Calculated properties

| crystal | case | method | remark | O 1s binding energy shift in the initial-state approximation, relative to the O mean in the pristine film [eV] | initial-state O 1s core-level binding energy shift relative to the same atom in the defect-free structure [eV] |
|---|---|---|---|---|---|
| amorphous mixed oxide of indium, gallium and zinc in the atomic proportions 5:1:3 | O atom (bonded to 2 In and 2 Zn; 2.80 Å from the defect) at an O vacancy (charge 0; the missing O was bonded to 2 In, 1 Ga and 1 Zn; nearest metals In at 1.7 Å, In at 1.9 Å, Zn at 2.6 Å, Ga at 3.2 Å and Ga at 3.3 Å) | DFT (r2SCAN) | not checked against measurements; a learned potential made the glass; with the core hole its sign may differ | 0.08 | -0.08 |
| amorphous oxide of Ga and Zn in the atomic ratio 2:1 | O atom (bonded to 2 Ga and 1 Zn; 3.64 Å from the defect) at an O vacancy (charge +2; the missing O was bonded to 2 Ga and 1 Zn; nearest metals Zn at 1.9 Å, Ga at 1.9 Å, Ga at 3.0 Å, Zn at 3.3 Å and Ga at 3.5 Å) | DFT (r2SCAN) | not checked against measurements; a learned potential made the glass; without the cell's charged background, about 0.2 eV higher per unit of positive charge; with the core hole its sign may differ | -0.61 | -0.16 |
| amorphous oxide of In and Zn in the atomic ratio 1:2 | O atom (bonded to 2 In and 2 Zn; 3.31 Å from the defect) at an O vacancy (charge +2; the missing O was bonded to 1 In and 3 Zn; nearest metals Zn at 1.6 Å, Zn at 2.2 Å, Zn at 2.2 Å, In at 3.2 Å and In at 3.3 Å) | DFT (r2SCAN) | not checked against measurements; a learned potential made the glass; includes a lasting rearrangement of the glass; without the cell's charged background, about 0.2 eV higher per unit of positive charge; with the core hole its sign may differ | 0.05 | 0.14 |
| amorphous mixed oxide of indium, gallium and zinc in the atomic proportions 10:1:1 | O atom (bonded to 2 In and 1 Zn; to 3 In and 1 Zn without the defect; 3.06 Å from the defect) at an O vacancy with one H 2.5 Å away (charge -1; as H on metal; the missing O was bonded to 3 In and 1 Ga; the metals nearest to the vacant site are Ga at 1.6 Å, In at 2.1 Å, In at 2.2 Å, In at 2.4 Å and In at 3.6 Å) | DFT (r2SCAN) | not checked against measurements; a learned potential made the glass; the structure isn't a minimum in HSE06; metals trap two of the electrons, and in HSE06 such forms are almost never as stable as charge +1; without the cell's charged background, about 0.2 eV higher per unit of positive charge; with the core hole its sign may differ | -0.59 | -0.19 |
| amorphous oxide of In and Zn in the atomic ratio 1:3 | O atom (bonded to 3 In and 1 Zn; 3.85 Å from the defect) at interstitial H (charge -1; as a hydroxyl; nearest metals Zn at 2.5 Å, In at 2.5 Å, Zn at 2.6 Å, In at 2.7 Å and Zn at 2.7 Å) | DFT (r2SCAN) | not checked against measurements; a learned potential made the glass; it may ionize in a larger cell; metals trap two of the electrons, and in HSE06 such forms are almost never as stable as charge +1; without the cell's charged background, about 0.2 eV higher per unit of positive charge; with the core hole its sign may differ | 0.00 | -0.09 |
| amorphous In-Ga-Zn oxide (In:Ga:Zn = 1:2:1) | O atom (bonded to 1 In and 2 Ga; 2.91 Å from the defect) at an O vacancy (charge 0; the missing O was bonded to 2 Ga and 1 Zn; nearest metals Ga at 1.6 Å, Ga at 1.9 Å, Zn at 2.6 Å, Ga at 3.0 Å and Ga at 3.1 Å) | DFT (r2SCAN) | not checked against measurements; a learned potential made the glass; with the core hole its sign may differ | -0.20 | 0.02 |
| amorphous oxide of Ga and Zn in the atomic ratio 1:2 | O atom (bonded to 1 Ga and 3 Zn; 3.04 Å from the defect) at an O vacancy (charge 0; the missing O was bonded to 1 Ga and 3 Zn; nearest metals Zn at 1.6 Å, Zn at 1.7 Å, Ga at 1.8 Å, Zn at 2.3 Å and Zn at 3.5 Å) | DFT (r2SCAN) | not checked against measurements; a learned potential made the glass; with the core hole its sign may differ | 0.17 | -0.02 |
| amorphous In-Ga-Zn oxide (In:Ga:Zn = 1:4:1) | O atom (bonded to 2 Ga and 1 Zn; to 2 Ga and 2 Zn without the defect; 2.71 Å from the defect) at an O vacancy holding two H (charge 0; as two H on metals; the missing O was bonded to 1 In, 1 Ga and 2 Zn; nearest metals Zn at 1.9 Å, Zn at 2.0 Å, In at 2.2 Å, Ga at 2.3 Å and Ga at 3.6 Å) | DFT (r2SCAN) | not checked against measurements; a learned potential made the glass; includes a lasting rearrangement of the glass; with the core hole its sign may differ | 0.25 | -0.17 |
| amorphous oxide of Ga and Zn in the atomic ratio 1:5 | O atom (bonded to 1 Ga and 3 Zn; 2.77 Å from the defect) at interstitial H (charge +1; as a hydroxyl; nearest metals Zn at 2.3 Å, Zn at 2.3 Å, Zn at 2.4 Å, Zn at 2.6 Å and Zn at 2.9 Å) | DFT (r2SCAN) | not checked against measurements; a learned potential made the glass; without the cell's charged background, about 0.2 eV higher per unit of positive charge; with the core hole its sign may differ | -0.01 | 0.12 |
| amorphous mixed oxide of indium, gallium and zinc in the atomic proportions 1:1:2 | O atom (bonded to 4 Zn; 3.82 Å from the defect) at an O vacancy (charge 0; the missing O was bonded to 2 Ga and 1 Zn; nearest metals Zn at 1.5 Å, Ga at 1.8 Å, Ga at 2.1 Å, Zn at 3.1 Å and Zn at 3.3 Å) | DFT (r2SCAN) | not checked against measurements; a learned potential made the glass; includes a lasting rearrangement of the glass; with the core hole its sign may differ | -0.29 | -0.01 |
| amorphous mixed oxide of indium, gallium and zinc in the atomic proportions 1:3:6 | O atom (bonded to 2 Ga and 1 Zn; 1.77 Å from the defect) at interstitial H (charge +1; as a hydroxyl; nearest metals Zn at 2.3 Å, Zn at 2.4 Å, Zn at 2.5 Å, Ga at 2.8 Å and Zn at 2.8 Å) | DFT (r2SCAN) | not checked against measurements; a learned potential made the glass; without the cell's charged background, about 0.2 eV higher per unit of positive charge; with the core hole its sign may differ | 0.40 | 0.41 |
| amorphous oxide of In and Ga in the atomic ratio 1:5 | O atom (bonded to 1 In and 2 Ga; 2.17 Å from the defect) at an O vacancy (charge 0; the missing O was bonded to 1 In and 2 Ga; nearest metals Ga at 1.3 Å, Ga at 1.8 Å, In at 2.4 Å, Ga at 3.3 Å and Ga at 3.6 Å) | DFT (r2SCAN) | not checked against measurements; a learned potential made the glass; with the core hole its sign may differ | -0.21 | 0.17 |